Formula, Space group, System, Method, Remark, Result
clean W(110) surface, -, "C atom (bonded to 3 H and Si; one of 5 alike) of intact adsorbed SiMe3(NHSiMe3), coverage 0.88 per nm²", r²SCAN ΔSCF on r²SCAN+rVV10 geometries, "not checked against measurements; at best metastable, as a reacted form is lower; the hole is probably overscreened in this small cell; a charge-transfer final state, so the main line may lie higher", "core-level C 1s binding-energy shift (relative to C bonded to 3 H and Si in gaseous SiMe3(NHSiMe3), after adding the adsorbate-free surface's work function) 0.35 eV; final-state (screening) part of the C 1s shift (relative to C bonded to 3 H and Si in gaseous SiMe3(NHSiMe3), after adding the adsorbate-free surface's work function) -1.36 eV"
silicon (100) surface in the 2×1 reconstruction with one hydrogen atom bonded to each dimer atom, -, "C atom (in C2H5O; bonded to 2 H, O and C) of reacted MeCHO (turned into C2H5O (with H from the slab, on Si)), coverage 0.85 per nm²", r²SCAN ΔSCF on r²SCAN+rVV10 geometries, not checked against measurements; other products may be lower, "core-level C 1s binding-energy shift (relative to C bonded to H, O and C in gaseous MeCHO) -3.17 eV; initial-state part of the C 1s shift (relative to C bonded to H, O and C in gaseous MeCHO) -0.84 eV; final-state (screening) part of the C 1s shift (relative to C bonded to H, O and C in gaseous MeCHO) -2.33 eV"
Ru(0001) with a quarter monolayer of atomic oxygen adsorbed at hcp hollows in a (2×2) arrangement, -, "C atom (bonded to 3 H and Hf) of intact adsorbed HfCp2Me2, coverage 0.99 per nm²", RPBE ΔSCF on r²SCAN+rVV10 geometries, "not checked against measurements; at best metastable, as a reacted form is lower; the hole is probably overscreened in this small cell", "core-level C 1s binding-energy shift (relative to C bonded to 3 H and Hf in gaseous HfCp2Me2, after adding the adsorbate-free surface's work function) 0.38 eV"
α-cristobalite SiO2(101) with 4.9 single silanols per nm², -, "C atom (in C4H9AlO; bonded to O and 2 C) of the adsorbed product of the step O-AlMe(OiPr)* + H → O-AlMe(OCMe2)* + H2 (earlier: AlMe2(OiPr) monomer binds at O-H and loses Me as CH4), coverage 0.61 per nm²", r²SCAN ΔSCF on r²SCAN+rVV10 geometries, not checked against measurements; the product may have lower forms; about the mean of a spin-split line, "C 1s XPS chemical shift vs. C bonded to H, O and 2 C in gaseous dimethylaluminium isopropoxide -0.52 eV; initial-state part of the C 1s shift (relative to C bonded to H, O and 2 C in gaseous AlMe2(OiPr)) -0.01 eV; final-state (screening) part of the C 1s shift (relative to C bonded to H, O and 2 C in gaseous AlMe2(OiPr)) -0.51 eV"
clean Mo(110) surface, -, "C atom (in C4F4; bonded to 2 F and C, and to Mo of the surface) of reacted hexafluorobutadiene (split into C4F4 (on Mo) and 2 × F (on Mo)), coverage 0.89 per nm²", RPBE ΔSCF on r²SCAN+rVV10 geometries, not checked against measurements; other products may be lower, "C 1s core-electron binding energy shift (ΔCEBE) from C attached to 2 F and another C in an isolated C4F6 molecule, with the adsorbate-free slab's work function added -4.23 eV"
β-Si3N4(0001) surface with 6.0 NH2 and 6.0 NH groups per nm², -, "C atom (in C6H16HfN2; bonded to 2 H, N and C; one of 2 alike) of the adsorbed product of the step N-H* + N-Hf(NEtMe)3* → (N)2Hf(NEtMe)2* + HNEtMe (earlier: Hf(NEtMe)4 binds at N-H and loses NEtMe as HNEtMe), coverage 0.67 per nm²", PBEsol ΔSCF on r²SCAN+rVV10 geometries, not checked against measurements; the product may have lower forms, "EB(C 1s) − EB(C 1s of C bonded to 2 H, N and C in gas-phase Hf(NEtMe)4) -1.43 eV"
clean Rh(111) surface, -, "C atom (in C2H6N; bonded to 3 H and N; one of 2 alike) of reacted Ta(NMe2)5 (split into C8H24N4Ta (on Rh) and C2H6N (on Rh)), coverage 1.01 per nm²", r²SCAN ΔSCF on r²SCAN+rVV10 geometries, not checked against measurements; other products may be lower, "C 1s core-level shift with respect to C bound to 3 H and N in gaseous PDMAT after adding the adsorbate-free surface's work function -0.28 eV; initial-state part of the C 1s shift (relative to C bonded to 3 H and N in gaseous Ta(NMe2)5, after adding the adsorbate-free surface's work function) 2.13 eV; final-state (screening) part of the C 1s shift (relative to C bonded to 3 H and N in gaseous Ta(NMe2)5, after adding the adsorbate-free surface's work function) -2.41 eV"
bare α-Al2O3(0001), -, "C atom (bonded to H and 2 C; one of 5 alike) of intact adsorbed benzene, coverage 0.73 per nm²", PBEsol ΔSCF on r²SCAN+rVV10 geometries, not checked against measurements, core-level C 1s binding-energy shift (relative to C bonded to H and 2 C in gaseous C6H6) 0.01 eV
nitrogen-containing SiO2 on the ±(0001) surfaces of 4H-SiC, -, C atom (bonded to 1 O at 1.43 Å and 3 Si at 1.88 to 1.95 Å; bonded to the added O; 0.7 Å into the 4H-SiC from the interface at the C face (000-1) of 4H-SiC) at interstitial O (charge -2; 0.6 Å into the amorphous SiO2 from the interface at the C face (000-1) of 4H-SiC) in a stack, r²SCAN ΔSCF on HSE06 geometries, atoms' shifts narrowly missed their lab check; one small model of the interface; a lower structure may be missing, C 1s binding energy shift with respect to the average in the interior of defect-free 4H-SiC 0.56 eV
clean (001) face of TiSi2 in the C54 structure, -, "C atom (bonded to H and 2 C, and to Ti of the surface) of intact adsorbed pyridine, coverage 0.64 per nm²", r²SCAN ΔSCF on r²SCAN+rVV10 geometries, "not checked against measurements; the thin slab distorts; the surface is metastable, as it has a lower form", "core-level C 1s binding-energy shift (relative to C bonded to H and 2 C in gaseous pyridine, 1.39 and 1.39 Å from its heavy neighbours, after adding the adsorbate-free surface's work function) -2.96 eV; initial-state part of the C 1s shift (relative to C bonded to H and 2 C in gaseous pyridine, 1.39 and 1.39 Å from its heavy neighbours, after adding the adsorbate-free surface's work function) 0.27 eV; final-state (screening) part of the C 1s shift (relative to C bonded to H and 2 C in gaseous pyridine, 1.39 and 1.39 Å from its heavy neighbours, after adding the adsorbate-free surface's work function) -3.23 eV"
clean monoclinic HfO2(-111) surface, -, "C atom (in CHO2; bonded to H and 2 O) of reacted HCOOH (split into CHO2 (on Hf) and H (on O)), coverage 0.76 per nm²", r²SCAN ΔSCF on r²SCAN+rVV10 geometries, "not checked against measurements; other products may be lower; less sure, as electrons probably drifted into a level that the hole pulls down", "EB(C 1s) − EB(C 1s of gaseous HCOOH, site bonded to H and 2 O) -1.58 eV; final-state (screening) part of the C 1s shift (relative to C bonded to H and 2 O in gaseous HCOOH) -2.20 eV"
"bare Si0.5Ge0.5(100), with buckled dimers (p(2×2))", -, "C atom (bonded to 3 F and C; one of 2 alike) of intact adsorbed hexafluoroacetylacetone (enol), coverage 0.82 per nm²", PBEsol ΔSCF on r²SCAN+rVV10 geometries, "not checked against measurements; one random arrangement of the alloy; less sure, as electrons probably drifted into a level that the hole pulls down", "C 1s XPS chemical shift vs. gas-phase Hhfac (reference C bound to 3 F and C, heavy-neighbor distances 1.34, 1.34, 1.34 and 1.52 Å) -2.33 eV"
"fully oxygen-covered TiN(111), with the O adatoms extending the N sublattice and a third of them carrying H", -, "C atom (bonded to 2 H, C and Ga; one of 3 alike) of intact adsorbed GaEt3, coverage 1.08 per nm²", PBEsol ΔSCF on r²SCAN+rVV10 geometries, not checked against measurements; an idealized termination; the hole is probably overscreened in this small cell, "core-level C 1s binding-energy shift (relative to C bonded to 2 H, C and Ga in gaseous GaEt3, after adding the adsorbate-free surface's work function) -1.87 eV"
clean Cu(111) surface, -, "C atom (bonded to 3 H and Si; one of 3 alike) of intact adsorbed SiMe3(NMe2), coverage 1.14 per nm²", RPBE ΔSCF on r²SCAN+rVV10 geometries, not checked against measurements; the hole is probably overscreened in this small cell, C 1s core-level shift vs. C bound to 3 H and Si in gas-phase DMATMS after adding the work function of the adsorbate-free surface -0.89 eV
4H-SiC, P6_3mc, "chlorine-vacancy pair (Cl_C–Vac_Si), 4H polytype, charge -1, on the Si site with 4 C at 1.88 to 1.89 Å and the C site with 4 Si at 1.88 to 1.90 Å, atom: C with 3 Si at 1.78 to 1.79 Å, 2.1 Å from the defect", r²SCAN ΔSCF, such values missed their lab check, C 1s core-level shift relative to the same site in the perfect crystal -2.27 eV; C 1s binding energy minus its site-averaged value in the defect-free lattice -2.29 eV; initial-state contribution to the C 1s core-level shift relative to the same site in the perfect crystal -2.06 eV; final-state contribution to the C 1s core-level shift relative to the same site in the perfect crystal -0.21 eV
bare RuAl(110), -, "C atom (bonded to 3 F, and to Ru of the surface) of intact adsorbed CF3, coverage 1.00 per nm²", r²SCAN ΔSCF on r²SCAN+rVV10 geometries, "not checked against measurements; at best metastable, as a reacted form is lower", "carbon 1s core-electron binding energy shift (ΔCEBE) from C bonded to 4 H in gaseous CH4, after addition of the work function of the surface without adsorbate 3.16 eV; initial-state component of the C 1s XPS chemical shift with respect to C coordinated by 4 H in gaseous CH4, after addition of the adsorbate-free substrate's work function 6.66 eV; final-state (FS) term of the C 1s CLS (ref. C bound to 4 H in CH4 gas, adsorbate-free surface WF added) -3.50 eV"
MgO(100) (clean surface), -, "C atom (bonded to 2 H, O and C) of intact adsorbed EtOH, coverage 0.71 per nm²", r²SCAN ΔSCF on r²SCAN+rVV10 geometries, not checked against measurements, "core-level C 1s binding-energy shift (relative to C bonded to 2 H, O and C in gaseous EtOH) -1.00 eV; initial-state part of the C 1s shift (relative to C bonded to 2 H, O and C in gaseous EtOH) 0.13 eV; final-state (screening) part of the C 1s shift (relative to C bonded to 2 H, O and C in gaseous EtOH) -1.13 eV"
clean Co(0001) surface, -, "C atom (in C4H9S; bonded to 2 H, C and S) of reacted BuSH (split into C4H9S (on Co) and H (on Co)), coverage 1.19 per nm²", PBEsol ΔSCF on r²SCAN+rVV10 geometries, not checked against measurements; other products may be lower, "core-level C 1s binding-energy shift (relative to C bonded to 2 H, C and S in gaseous BuSH, after adding the adsorbate-free surface's work function) -1.58 eV"
bare a-InGaZnO4, -, "C atom (in C10H30N5Ta; bonded to 3 H and N; one of 10 alike) of reacted Ta(NMe2)5 (split into C8H24N4Ta (on Ga and O) and C2H6N (on Ga)), coverage 0.86 per nm²", HSE06 ΔSCF on r²SCAN+rVV10 geometries, "not checked against measurements; one small patch, and a learned potential made the glass; other products may be lower", core-level C 1s binding-energy shift (relative to C bonded to 3 H and N in gaseous Ta(NMe2)5) 0.63 eV
Ir(111) with a quarter monolayer of O adsorbed at fcc hollows in a (2×2) pattern, -, "C atom (bonded to 2 H, C and S) of intact adsorbed EtSH, coverage 0.98 per nm²", r²SCAN ΔSCF on r²SCAN+rVV10 geometries, not checked against measurements, "core-level C 1s binding-energy shift (relative to C bonded to 2 H, C and S in gaseous EtSH, after adding the adsorbate-free surface's work function) -1.03 eV; initial-state part of the C 1s shift (relative to C bonded to 2 H, C and S in gaseous EtSH, after adding the adsorbate-free surface's work function) 1.36 eV; final-state (screening) part of the C 1s shift (relative to C bonded to 2 H, C and S in gaseous EtSH, after adding the adsorbate-free surface's work function) -2.39 eV"